Calculated properties

We ran r2SCAN meta-GGA on BaAu$_{2}$GaAl(100) (I$\bar{4}$m2, #119) (4.5 Å slab) and found that its calculated band-gap energy is 0.0 eV. When SrCuZn$_{3}$(100) (Cmcm, #63) (12.0 Å slab) is calculated with HSE06 hybrid DFT, the calculated band-gap energy is 0.0 eV. We ran HSE06 hybrid DFT on SrCuAs(11$\bar{2}$0) (P6$_{3}$/mmc, #194) (6.3 Å slab) and found that its calculated band-gap energy is 0.9 eV. We ran HSE06 hybrid DFT on the (11-20) surface of Au3In3Sb (R-3) (8.3 Å film) and found that its calculated band-gap energy is 0.0 eV. When Zr5Zn (P4/mmm) is calculated with HSEsol, the calculated band-gap energy is 0.0 eV. We ran GGA-PBEsol on the (001) surface of ZrPdGe (Pnma) (7.7 Å film) and found that its calculated band-gap energy is 0.0 eV. When Ag2TeI6 (R-3) is calculated with PBEsol+D3, the calculated band-gap energy is 1.0 eV. We ran HSE06 hybrid DFT on a (100) thin film of CaPd$_{4}$In$_{2}$ (film thickness ~8 Å, plane indexed on the ordered lattice, Ga replacing the outermost In atoms) and found that its calculated band-gap energy is 0.0 eV. We ran HISS on Ta$_{3}$AsP$_{2}$(11$\bar{2}$0) (P$\bar{6}$m2, #187) (9.9 Å slab) and found that its calculated band-gap energy is 0.0 eV. When MgCdZn$_{2}$O$_{4}$(100) (I$\bar{4}$m2, #119) (8.8 Å slab) is calculated with HSE06 hybrid DFT, the calculated band-gap energy is 2.1 eV. When LuFe$_{2}$Si$_{2}$ (I4/mmm, #139) is calculated with HSE06 hybrid DFT, the calculated band-gap energy is 0.0 eV. When Fe$_{2}$CoNiGe$_{8}$ (Immm, #71) is calculated with PBEsol+DMFT, the calculated band-gap energy is 0.0 eV. We ran BEEF-vdW on a (100) film of YAu (about 11 Å thick, with Pd for the outermost Au) and found that its calculated band-gap energy is 0.0 eV. We ran HLE17 on MnAu$_{2}$Ag$_{6}$ (C2/m, #12) and found that its calculated band-gap energy is 0.0 eV. When CuNi$_{3}$Sn$_{2}$Sb (Cm, #8) is calculated with DFT-LDA, the calculated band-gap energy is 0.0 eV. When Cs3Na5Te8 (Cm) is calculated with evGW0@PBEsol (remark: doubtful: the cells may differ in a second way, such as a distortion that only some of them made, so their differences needn't come from the stated change), the calculated band-gap energy is 1.5 eV. We ran HSE06 hybrid DFT on the (001) surface of Zr6Ru5Pd (Immm) (13.8 Å film) and found that its calculated band-gap energy is 0.0 eV. We ran RS-DDH on In$_{3}$AlGaP$_{5}$ (C222$_{1}$, #20) and found that its calculated band-gap energy is 1.8 eV. When Ta$_{2}$CSb$_{2}$ (R$\bar{3}$m, #166) is calculated with r2SCAN+rVV10, the calculated band-gap energy is 0.0 eV. We ran DFT-LDA on Cd3Al2GaAs3Se3 (Cm) and found that its calculated band-gap energy is 0.6 eV. We ran HISS on a free-standing 2D crystal of ZrTe$_{3}$ (P2$_{1}$/m, #11) (3-layer slab) and found that its calculated band-gap energy is 0.0 eV. Experimentally, bulk ZrTe3 (monoclinic, P21/m) has a band gap of 0 eV (a metal, no gap). We ran GGA-PBEsol on the (100) surface of FeCo8 (I4/mmm) (3.7 Å film) and found that its calculated band-gap energy is 0.0 eV. When the (010) surface of Ag2Cu7Al3 (Imm2) (5.5 Å film) is calculated with r2SCAN meta-GGA, the calculated band-gap energy is 0.0 eV. We ran r2SCAN meta-GGA on CaRhSn$_{2}$(001) (Cmcm, #63) (3.7 Å slab) and found that its calculated band-gap energy is 0.0 eV.